DFT results

crystal, system, method, remark, result
dimerized Si(100)-(2×1) with one terminal Si-H bond per dimer atom, "etch step (*O)(*Si)(*SiH)SiF + HF(g) + H2O(g) → (*O)(*SiH)SiF2 + *SiH + H2O(g) (HF breaking the Si-Si back bond, with H2O as the proton's relay; O inserted in one of its back bonds), simulation cell of 1.18 nm²", HSE06-D3(BJ)//r²SCAN+rVV10, not checked against measurements, simultaneous adsorption energy of both reactant molecules (below zero when bound) -0.83 eV; ΔE (separated reactants → separated products) -1.31 eV; final-state energy relative to the separated reactants (products still adsorbed) -1.61 eV; desorption energy of the gas-phase product 0.30 eV
amorphous SiO2 surface bearing 4.1 OH per square nanometre, "etch step (*O)3SiF + HF(g) + H2O(g) → (*O)2SiF2 + *OH + H2O(g) (HF breaking the Si-O back bond, with H2O as the proton's relay), bonded neighbors of one Si in the initial state: F (1.59 Å), O (1.60 Å), O (1.62 Å), O (1.63 Å), lateral cell area 1.45 nm²", r²SCAN+rVV10, "not checked against measurements; one patch of a glass that a learned potential made; one site of one small amorphous model; the reference surface relaxed to a lower form; the surface is metastable, as it has a lower form", "joint adsorption energy of both molecules prior to reaction, with negative values for bound states -1.34 eV; ΔE_rxn (separated reactants → separated products) -1.13 eV; reaction energy from the separated reactants to the separated products, at the best site found -1.66 eV; E(adsorbed products) − E(separated reactants) -1.76 eV"
β-Si3N4(0001) surface with 6.0 NH2 groups and 6.0 NH groups per nm², "etch step (*N)2SiF2 + HF(g) + iPrOH(g) → (*N)SiF3 + *NH + CH3(CH(CH3)(OH))(g) (HF breaking the Si-N back bond, with iPrOH as the proton's relay; once the site has reacted with 1 HF; the site also has a dative bond to *NH2), simulation cell of 1.50 nm²", rev-vdW-DF2//r²SCAN+rVV10, "not checked against measurements; a lower adsorbed state, with the proton already passed, may exist", simultaneous adsorption energy of both reactant molecules (below zero when bound) -1.51 eV